DFT results

B-ditantalum pentoxide, Br-on-O substitution (BrO), Wyckoff position 4e, coordinated by 2 Ta at 1.91 Å on average by r²SCAN → Bader charge of the Br atom (defect charge +7) 2.00 e